Crystal	Space group	System	Theory	Remark	Surface energy [J m-2]
(100)-oriented tetragonal Be1 Li1 P1 surface	P4/nmm, no. 129	7.2 Å thick	GGA-PBE	-	0.71
(110)-oriented α-cesium chloride surface	-	14.4 Å thick	GGA-PBEsol	-	0.17
(110)-oriented tetragonal N2 Sc1 Y1 surface	P4/mmm, no. 123	11.7 Å thick	SevenNet-0+D3(BJ) (machine-learned potential)	-	1.39
(001)-oriented orthorhombic Mo1 Si6 W2 surface	C222, no. 21	13.3 Å thick	r²SCAN	doubtful: it includes the strain energy of another functional's geometry	2.12